Calculated properties

crystal  space group  system  functional  principal ¹⁷O hyperfine value (smallest in size) [MHz]  principal ¹⁷O hyperfine value (middle in size) [MHz]  principal ¹⁷O hyperfine value (largest in size) [MHz]  core-polarization part of the isotropic ¹⁷O hyperfine coupling [MHz]
monoclinic HfO2  P21/c  Sc on Hf's site next to a vacancy of O, charge 0, spin 1/2, on the O site with 3 Hf at a mean 2.08 Å, about C1 symmetry, nucleus: O with 3 Hf at 2.04 to 2.16 Å, 3.73 Å from the atom with the most spin  HSE06 hybrid DFT  -6.30  -6.72  -10.7  0.73